magnesium cadmium sulfide (Mg2Cd3S5) (No. 44) by r²SCAN+rVV10 → mass per unit volume 3.78 g/cm3, decomposition energy ΔE_d (compound minus competing phases) 25 meV atom⁻¹, cohesive energy 3.43 eV per atom
indium iridium oxide (InIrO) (No. 148) by DFT (r2SCAN) → ΔE_f -0.97 eV per atom
Ca1 N1 Na21 O37 Zr12 (No. 8) by hybrid DFT (HSE06) → volume per atom 12.8 Å³ per atom
magnesium beryllium telluride (MgBeTe2) (No. 160) by r²SCAN+rVV10 → calculated smallest direct gap 2.76 eV
CaBi2SiO6 (P212121) by r²SCAN+rVV10 → mass per unit volume 6.79 g/cm3, decomposition energy ΔE_d (compound minus competing phases) 2 meV atom⁻¹, cohesive energy 5.26 eV per atom
titanium platinum antimonide (Ti3Pt4Sb4) (No. 121) by hybrid DFT (HSE06) → calculated energy band gap 1.43 eV
ruthenium copper silicide (Ru2Cu4Si) (No. 36) by DFT (r2SCAN) → mass per unit volume 9.46 g/cm3, decomposition energy ΔE_d (compound minus competing phases) 57 meV atom⁻¹, cohesive energy 4.82 eV per atom, D(E_F) 0.53 per eV per atom
barium lanthanum niobium arsenide (Ba2La2NbAs5) (No. 5) by DFT (r2SCAN) → ΔE_f -1.25 eV per atom
Ca4Y2Mn3Al9 (P-3m1), (20-1) surface by DFT (r2SCAN) → surface energy γ 1.16 J m⁻²
CaZnSiP2Te (R3m) by DFT (r2SCAN) → mass per unit volume 3.94 g/cm3, cohesive energy 3.42 eV per atom, D(E_F) 0.199 per eV per atom
Ge1 Mo2 N4 (No. 36) by DFT (r2SCAN) → mass per unit volume 7.04 g/cm3, decomposition energy ΔE_d (compound minus competing phases) 53 meV atom⁻¹, cohesive energy 5.28 eV per atom, D(E_F) 0.13 per eV per atom
Cl6 Fe3 Li1 O2 (No. 164) by r²SCAN+U+rVV10 → ΔE_f -1.27 eV per atom